Simulation summary

compound; symmetry; case; functional; remark; result
amorphous indium gallium zinc oxide with an atomic ratio of In:Ga:Zn = 1:4:1; -; "Ga atom (bonded to 5 O; 3.34 Å from the defect) at an O vacancy holding one H (charge +1; as H on metal; the missing O was bonded to 1 In and 2 Ga; nearest metals Ga at 1.9 Å, In at 2.5 Å, Ga at 2.9 Å, Ga at 2.9 Å and Ga at 3.3 Å)"; r²SCAN; "not checked against measurements; a learned potential made the glass; without the cell's charged background, about 0.2 eV higher per unit of positive charge; with the core hole its sign may differ"; "initial-state ΔBE(Ga 1s) vs. the Ga mean in the defect-free film -0.18 eV; initial-state gallium 1s core-electron binding energy minus that of the same atom without the defect 0.24 eV"
5-atom W cluster on bare WC(0001), ending in W; -; most stable structure located, not reacted with the substrate; r2SCAN+rVV10; this method missed its lab check; "−E_form per atom of the adsorbed cluster, relative to isolated adatoms (positive = stable) 0.67 eV; formation energy per atom relative to the bulk metal 1.55 eV; per-atom atomisation energy of the adsorbed cluster into gas-phase atoms, leaving the clean slab 6.80 eV; energy required to break up into separate 3- and 2-atom clusters on the surface 1.82 eV"
one In atom filling a single Al vacancy 2.2 Å beneath the Al/Rh-terminated (110) facet of RhAl; -; -; r2SCAN+rVV10 on rescaled rev-vdW-DF2 geometries; the same calculation in rev-vdW-DF2 missed its lab check on pure metals; "substitutional impurity formation energy (μ_In set by gaseous InH3 minus 3/2 H2, μ_Al by bulk solid Al) -0.06 eV; energy of the impurity at this site relative to the same kind of site 4.3 Å deep (negative means more stable here) -0.01 eV"
aqueous-phase ligand substitution [Ni(H2O)6]²⁺ + C2H4NO2⁻ → [Ni(C2H4NO2)(H2O)4]⁺ + 2 H2O; -; ligand, in any protonation state: glycinate; PBE0-D3(BJ)/SMD//B3LYP-D4 with no outer waters; "the same calculation in ωB97M-V/SMD missed its lab check; the method's mean absolute error on like measurements is 8.8 log units"; log K for binding at 25 °C 16.0
decomposition of adsorbed CH3C(C)C(C)CH to adsorbed CH3CC and adsorbed CHCC on the Ru(10-11) surface; -; -; rev-vdW-DF2; -; "d(C–C) at the saddle point for the bond being cleaved 2.00 Å; magnitude of the TS imaginary frequency with the slab atoms held fixed 512 cm-1; total net Bader charge of the adsorbed species in the TS geometry -1.41 e; ZPE(TS) − ZPE(reactant state) -0.07 eV"
the reaction Ir(MeCp)* + O* → Ir(cyclo[C(CH2)CHCHCHCH])* + OH* on Ir(111); -; -; optB88-vdW//rev-vdW-DF2; "the same calculation in rev-vdW-DF2 missed its lab check; the barrier may be too low, as DFT didn't follow the whole path"; transition-state energy relative to the separately adsorbed reactants 1.29 eV
orthorhombic (Pca2_1) Hf0.5Zr0.5O2(111) ferroelectric capacitor with Ru(0001) electrodes at zero bias; -; 6 cation planes thick, ordered alloy, hcp Ru strained to fit the film, abrupt single-domain model, polarization counted from cubic fluorite, polarized from bottom to top, with one added H atom just above cation plane 5 from the bottom (by its place in the cubic fluorite), one per 45 Å², neutral cell, planes counted from the interface that the polarization points away from; r2SCAN+rVV10; not checked against measurements; "defect-induced Δ(E_band − EF) in cation plane 1 -0.03 eV; defect-induced Δ(E_band − EF) in cation plane 2 -0.08 eV; defect-induced Δ(E_band − EF) in cation plane 3 -0.15 eV; defect-induced Δ(E_band − EF) in cation plane 4 -0.21 eV; defect-induced Δ(E_band − EF) in cation plane 5 -0.29 eV; defect-induced Δ(E_band − EF) in cation plane 6 -0.12 eV"
HfO2 in the polar orthorhombic phase (space group Pca2_1, No. 29) with uncompensated V_O on 3.12% of O sites; -; epitaxially constrained to the polar phase's 0% biaxially strained (001) plane, in its own most stable orientation, Hf32O62 cell; r²SCAN; not checked against measurements; "pseudocubic lattice parameter, shortest axis 5.028 Å; median of the three pseudocubic lattice parameters 5.042 Å; longest pseudocubic lattice parameter 5.245 Å"
CoSi2(111) without adsorbates, its outer trilayer consisting of one Co plane between two Si planes; -; Cl atom (bonded to Si and Co of the surface) of reacted HfCl4 (split into Cl3Hf (on Co and Si) and Cl (on Co and Si)), 0.91 nm⁻² coverage; r2SCAN ΔSCF on r2SCAN+rVV10 geometries; "its lab check passed, but had no case like this; other products may be lower"; BE(Cl 2p3/2) relative to the Fermi edge with single-line experimental calibration 198.83 eV
B at an interstitial site in the Σ3(111)[1-10] symmetric tilt grain boundary of bcc W; -; boundary decorated with one B atom per 0.17 nm², elongated along its normal at 0 K with the cross-section held fixed, bicrystal cell of 30 sites, smallest width 4.5 Å, interboundary distance 14 Å; RPBE; "not checked against measurements; usually a few % past an instability"; ideal tensile strength (ITS, max. normal stress) 41.3 GPa
SiO2 (amorphous, 4.1 surface OH per nm²); -; "surface Si atom (bonded to 3 O, and to C of the adsorbate; 0.9 Å below the adsorbate-free surface's top heavy atom) beside reacted AlMe3 (split into C2H6Al (on O) and CH3 (on Si)), 0.69 nm⁻² coverage"; r2SCAN ΔSCF on r2SCAN+rVV10 geometries; "its lab check passed, but had no case like this; one small patch, and a learned potential made the glass; the surface is metastable, as it has a lower form; other products may be lower"; "EB(Si 2p3/2) (adsorbate-free surface E_vac = 0, calibrated to one experimental line) 108.87 eV; silicon 2p3/2 core-electron binding energy shift (ΔCEBE) from the same level in the substrate 0.01 eV; initial-state contribution to the substrate-referenced silicon 2p3/2 binding-energy shift 0.00 eV; ΔBE_final(Si 2p3/2) vs. substrate peak 0.01 eV"
low-density a-InGaZnO4 (ρ = 4.75 g/cm³); -; "O atom (bonded to 2 In and 1 Ga; 3.97 Å from the defect) at interstitial H (charge -1; as a hydroxyl; nearest metals Zn at 2.5 Å, In at 2.9 Å, Ga at 3.3 Å, Ga at 3.4 Å and Zn at 3.6 Å)"; HSE06 on r2SCAN geometries; "such values missed their lab check; a learned potential made the glass; it may ionize in a larger cell; metals trap two of the electrons, and in HSE06 such forms are almost never as stable as charge +1"; ¹⁷O quadrupole coupling C_Q (eQV_zz/h) 4.93 MHz
HfO2 in the orthorhombic Pbcn structure with 12.5% La and 12.5% Ta substitution on the cation sublattice; -; unstressed, disorder represented by a single Hf24La4Ta4O64 quasirandom cell; GGA-PBEsol; not checked against measurements; "pseudocubic lattice parameter, shortest axis 5.012 Å; median of the three pseudocubic lattice parameters 5.191 Å; longest pseudocubic lattice parameter 5.577 Å"
H-Si(100) (2×1, singly terminated dimer atoms) relative to a-SiO2 at a surface OH coverage of 4.1 nm⁻²; -; initial uptake of methylsilane with no inhibitor, under 10 Pa of precursor; transition-state theory on ωB97M-V//r2SCAN+rVV10 (no better than guessing on published processes); "r2SCAN+rVV10 missed its lab check on sticking probabilities; first steps on ideal surfaces, not a film's selectivity; one patch of a glass that a learned potential made; the slab has a lower form; this approach missed its lab check on selectivity"; "log10 of the uptake rate on hydrogen-terminated silicon relative to SiO2 at 400 °C -4.8; log10 of the uptake rate on hydrogen-terminated silicon relative to SiO2 at 500 °C -3.9; log10 of the uptake rate on hydrogen-terminated silicon relative to SiO2 at 600 °C -3.5"
Ta; P42/mnm; Cu_i; r²SCAN; -; "Bader charge on Cu -1.24 e; local magnetic moment on Cu 0.0 Bohr magnetons; defect relaxation volume 14.4 Å³; minimum Cu-Ta distance 2.28 Å"
Ag_Ru defect 4.3 Å beneath the Al-terminated (100) surface of RuAl; -; -; RPBE on rescaled rev-vdW-DF2 geometries; the same calculation in rev-vdW-DF2 missed its lab check on pure metals; energy to replace one ruthenium atom with silver using the elemental solids as reservoirs 0.61 eV
gas-phase reaction Zr(OMe)3(OiPr) → Zr(OMe)2(OiPr) + OMe; -; -; PBE0-D3(BJ); -; "d(Zr-O) to the leaving ligand in the reactant 1.926 Å; total Wiberg-Mayer bond order to the dissociating ligand 0.94; compliance-based force constant of the bond that breaks 376 N/m; Bader fragment charge of the leaving ligand before dissociation -0.66 e; electronic dissociation energy with fragments kept at their geometries in the reactant 493 kJ mol⁻¹"
alpha-Ti; P63/mmc; interstitial F, in the lowest form on its migration path; GGA-PBEsol; this method missed its lab check; "minimum principal component of the elastic dipole tensor (positive = expansive) 4.2 eV; intermediate principal elastic dipole component (sign convention: positive = expansive) 4.2 eV; largest principal value of the elastic dipole tensor (positive for lattice expansion) 6.6 eV"
hexagonal La2O3; -; (O_i–H_i) defect complex, charge +1, on the O site with 6 La at 2.73 Å, atom: O with 1 O at 1.47 Å and 4 La at 2.46 to 3.13 Å, bonded to the defect's own O; HSE06 ΔSCF on r2SCAN geometries; such values missed their lab check; "ΔEB(O 1s) relative to the same site in the perfect lattice 3.17 eV; O 1s BE shift referenced to the mean over O sites in the pristine host 2.91 eV"
NH3 adsorbed on Cu(100), with half a layer of Cl in fourfold hollows (c(2×2)); -; adsorbed without dissociation, 0.99/nm²; r2SCAN+rVV10; -; "shortest nonbonded distance from N of the adsorbed species to Cl of the substrate surface 3.38 Å; largest Δr(N–H) upon adsorption 0.000 Å"
ZnO (P63mc) with Al on 2.08% of the Zn sites (8.8×10²⁰ cm⁻³); -; periodic array of neutral dopants, at the undoped r2SCAN lattice, no spin-orbit coupling; LAK on r2SCAN geometries; not checked against measurements; "shift of the valence band maximum on doping, referenced to the host atomic cores -0.035 eV; spectral weight retained by the valence band edge 92 %; Al share of the VB edge 0.0 %; host-core-aligned shift of the conduction band minimum (CBM) with doping -0.031 eV; spectral weight retained by the conduction band edge 100 %; Al contribution to the conduction band minimum 0.7 %"
SiH4/diamond(100)-(2×1) with one H on every dimer atom; -; adsorbed without dissociation, 0.99/nm²; r2SCAN+rVV10; -; "surface distortion energy 0.00 eV; adsorbate strain energy (distortion/interaction analysis) 0.00 eV; interaction term of the adsorption energy, with adsorbate and surface in their deformed geometries -0.17 eV; nonlocal dispersion contribution to the adsorption energy -0.13 eV; adsorption-induced change in zero-point energy 0.02 eV; highest harmonic ν̃ of the adsorbate 2237 cm-1"
4H-SiC; P63mc; (H_i–C_Si) defect complex, 4H polytype, charge 0, Cs symmetry, local vibrational mode: the 2nd highest of 5, a bend or wag of H across its bond to C; r²SCAN; -; "harmonic frequency 1023 cm-1; ω_harm (¹²C → ¹³C at the defect's C) 1023 cm-1; wavenumber ν̃ in the harmonic approximation (C-13 rather than C-12 at a site 1.10 Å away from the defect's H) 1015 cm-1"
the gas-phase reaction SeH(nPr) → SeH + nPr; -; -; a collision-limit estimate on CCSD(T)//PBE0-D3(BJ); not checked against measurements; "log10 of the upper limit to the high-pressure-limit rate constant (s⁻¹) at 200 °C -11.1; log10 of the upper limit to the high-pressure-limit rate constant (s⁻¹) at 300 °C -6.0; log10 of the upper limit to the high-pressure-limit rate constant (s⁻¹) at 400 °C -2.5"
α-BiLi; -; r²SCAN geometry; LAK + Boltzmann transport with a constant mean free path; "the same calculation in r2SCAN missed its lab check; so anisotropic that a polycrystal's value can lie far from the mean"; "Hall carrier concentration nH at 295 K (from the magnitude of the mean RH) 7.74 ×10²² cm⁻³; carrier Hall mobility normalised to a mean free path of 1 nm at 295 K 0.803 cm²/(V s)"
amorphous indium gallium zinc oxide with an atomic ratio of In:Ga:Zn = 4:2:3; -; "O atom (bonded to 2 In and 1 Zn; 2.75 Å from the defect) at an O vacancy (charge +2; the missing O was bonded to 1 Ga and 2 Zn; nearest metals Zn at 2.0 Å, Ga at 2.1 Å, Zn at 2.3 Å, In at 3.5 Å and Ga at 3.6 Å)"; HSE06 on r2SCAN geometries; "such values missed their lab check; a learned potential made the glass"; ¹⁷O quadrupole coupling C_Q (eQV_zz/h) 4.43 MHz
gaseous Ni(OMe); -; name: methoxonickel; CCSD(T)//ωB97X-D3(BJ); "not checked against measurements; a ground state's spin is unsure; an electronic state is unsure; spin-contaminated; not a one-electron transition, so may not be a spectrum's first strong band"; vertical electron detachment energy of the anion 1.41 eV
wurtzite GaN; P63mc; Ge on N's site, in its lowest form at each charge; HSE06; not checked against measurements; "V_rel (q = 0) 18.3 Å³; slope of the defect formation energy versus biaxial strain in the (001) plane (tensile positive) for charge state 0 -294 meV/%; strain sensitivity of the defect formation energy under [100] uniaxial tensile stress, signed minimum over orientations (q = 0) -143 meV/%; highest slope of formation energy vs. tensile strain among defect orientations, uniaxial stress along [100], charge 0 -78 meV/%"
the reaction Pt(CH2CHCH2)2(g) + 1/3 Si3H8(g) → PtSi(s) + 2 CH3CHCH2(g) + 1/3 H2(g); -; -; RPBE//rev-vdW-DF2; this method missed its lab check, putting depositions too far uphill; "reaction energy without zero-point or thermal corrections -3.06 eV; ΔrG at 200 °C, pi = 1 bar for every gas -3.69 eV; ΔrG at 300 °C, pi = 1 bar for every gas -3.84 eV; ΔrG at 400 °C, pi = 1 bar for every gas -3.99 eV"
hydroxylated m-ZrO2(-111) surface (4.5 bridging OH/nm²); -; reaction O-H* + HfI4 → O-HfI3* + HI, supercell area of 1.33 nm²; HSE06-D3(BJ)//r2SCAN+rVV10; "r2SCAN+rVV10 missed its lab check on barriers; a lower path may exist; other bonds change too"; TS energy relative to separated reactants -2.76 eV
a-HfO2 with an OH site density of 6.7 sites/nm²; -; "reaction Hf(NMe2)4 → HfC8H24N4(H)* (in which the surface's O-H bond parts, with what it took from the surface in brackets; Hf(NMe2)4 = tetrakis(dimethylamido)hafnium) at a full inhibitor layer of butylphosphonic acid (bound by BuPO3H2 + OH* → PC4H10O3* + H2O; 3.3 per nm²), less one molecule per cell,, supercell area of 1.19 nm²"; HSE06-D3(BJ)//r2SCAN+rVV10; "not checked against measurements; from a constrained structure, not a true saddle; one patch of a glass that a learned potential made"; "TS energy relative to separated reactants -0.99 eV; inhibitor-induced shift in transition-state energy (inhibited minus uninhibited surface, each at its best site) 1.48 eV"
the reaction H2O* → OH* + H* on Al-terminated Al3Ti(110); -; -; rev-vdW-DF2; -; "oxygen-hydrogen distance in the activated complex (bond being broken) 1.33 Å; magnitude of the TS imaginary frequency with the slab atoms held fixed 1266 cm-1; total net Bader charge of the adsorbed species in the TS geometry -0.93 e; ZPE(TS) − ZPE(reactant state) -0.18 eV"